| formula | functional | remark | result |
|---|---|---|---|
| single H atom adsorbed on Cu(100) | transition-state theory on r2SCAN+rVV10 | this method missed its lab check on barriers; only a scale, as the barrier is under 3 kT | rate per path of hopping in the easiest direction (250 °C) 1.8e+11 s⁻¹; rate per path of hopping in the easiest direction (400 °C) 4e+11 s⁻¹ |
| isolated Mo adatom on a pseudomorphic Ag monolayer on Ru(0001) | transition-state theory on RPBE with r2SCAN+rVV10's prefactor | not checked against measurements; the added element's arrangement is assumed; only a scale, as the barrier is under 3 kT | rate per path of hopping in the easiest direction (25 °C) 7.7e+11 s⁻¹; rate per path of hopping in the easiest direction (100 °C) 8.3e+11 s⁻¹; rate per path of hopping in the easiest direction (250 °C) 9.1e+11 s⁻¹; rate per path of hopping in the easiest direction (400 °C) 9.6e+11 s⁻¹ |